r²SCAN predicts that an In atom (bonded to 5 O; to 6 O without the defect; 2.54 Å from the defect) at an O vacancy (charge +2; the missing O was bonded to 1 In, 1 Ga and 1 Zn; nearest metals Zn at 2.1 Å, In at 2.5 Å, Ga at 3.0 Å, Ga at 3.1 Å and Ga at 3.5 Å) in a-InGaZnO4 obtained at a quenching rate of 270 K ps⁻¹ (remark: not checked against measurements; a learned potential made the glass; without the cell's charged background, about 0.2 eV higher per unit of positive charge; with the core hole its sign may differ) has an initial-state In 1s binding-energy shift (relative to its element's mean in the defect-free film) of 0.38 eV and an initial-state In 1s binding-energy shift (relative to the same atom without the defect) of 0.57 eV.

r²SCAN predicts that an In atom (bonded to 4 O and 1 H; to 4 O without the defect; 2.02 Å from the defect) at an O vacancy holding one H (charge +1; as H on metal; the missing O was bonded to 2 In and 2 Zn; nearest metals Zn at 1.9 Å, In at 2.0 Å, In at 2.2 Å, Zn at 2.4 Å and Zn at 3.0 Å) in amorphous In-Ga-Zn oxide (In:Ga:Zn = 5:1:6) (remark: not checked against measurements; a learned potential made the glass; without the cell's charged background, about 0.2 eV higher per unit of positive charge; with the core hole its sign may differ) has an initial-state In 1s binding-energy shift (relative to its element's mean in the defect-free film) of 0.65 eV and an initial-state In 1s binding-energy shift (relative to the same atom without the defect) of 0.42 eV.